formula & case & functional & remark & result \\
\hline
acac_ad + HCOOH_ad → Hacac_ad + HCOO_ad on the (111) surface of Ir & Hacac: acetylacetone (enol), acac: acetylacetonate & optB88-vdW//rev-vdW-DF2 & the same calculation in rev-vdW-DF2 missed its lab check & activation barrier from the separately adsorbed reactants 0.04 eV \\
cleavage of the CHF–I bond in gas-phase CHFI & - & ωB97M-V//ωB97X-D3(BJ) & not checked against measurements & bond dissociation energy at 0 K 1.98 eV \\
molybdenum & v_Mo–Au_Mo, in the lowest-energy configuration along its migration path & r²SCAN & the same calculation in PBEsol missed its lab check & relaxation volume -4.9 Å³ \\
otherwise H-terminated Si(001)-(2×1) & reaction Ge2H6(g) → GeH3* + GeH3* (dissociative adsorption) at neighbouring atoms of two dimers in one row (bare Ge and bare Ge), surface cell area 2.36 nm² & rev-vdW-DF2//r2SCAN+rVV10 & r2SCAN+rVV10 missed its lab check on barriers & activation barrier (from the adsorbed state) 0.55 eV; transition-state energy (relative to the separated reactants) -0.07 eV; reverse barrier 2.23 eV; overall barrier (largest rise from any state to a later one) 0.55 eV \\
polar orthorhombic (Pca21) Hf0.5Zr0.5O2 with Ga on 6.25% of the cation sites and Ta on 6.25% of the cation sites & zero stress, one Hf14Zr14Ga2Ta2O64 special quasirandom structure (SQS) & r2SCAN+rVV10 & not checked against measurements & mean optical permittivity 4.92 \\
Ge–La pair (neutral atoms, isolated) & lowest-energy state found, separate α and β spatial orbitals & scalar-relativistic r2SCAN & - & expectation value of S² (0.3 Å apart) 0.75; expectation value of S² (0.35 Å apart) 0.75; expectation value of S² (0.4 Å apart) 0.75; expectation value of S² (0.45 Å apart) 0.75; expectation value of S² (0.5 Å apart) 0.75; expectation value of S² (0.6 Å apart) 15.75 \\
bare W(110) & reaction MoCl5 → MoCl4* + Cl* at a full inhibitor layer of N,N-dimethylaniline (bound by PhNMe2 → C8H10N* + ½ H2; 2.0 per nm²), less one molecule per cell,, 1.48 nm² cell, gas at 10 Pa & transition-state theory on optB88-vdW//r2SCAN+rVV10 & not checked against measurements; with estimated vibrations & log10 of the rate constant of the reaction from the adsorbed state in s⁻¹ (400 °C) 11.8 \\
silicon (space group Fd-3m) with a substitutional lead concentration of 1.5×10²¹ atoms/cm³ (3.12 at.%) & neutral dopants on a regular lattice, r2SCAN cell of the dopant-free crystal, SOC off & r²SCAN & not checked against measurements & band velocity relative to the undoped band's (corrected for the array's band folding, conduction band, at the level that one electron per dopant would reach) 1.01; spectral weight kept by the unfolded band (conduction band, at the level that one electron per dopant would reach) 96 %; share of the band on Pb (conduction band, at the level that one electron per dopant would reach) 4.8 %; share of the band on the replaced atom before doping (conduction band, at the level that one electron per dopant would reach) 3.1 % \\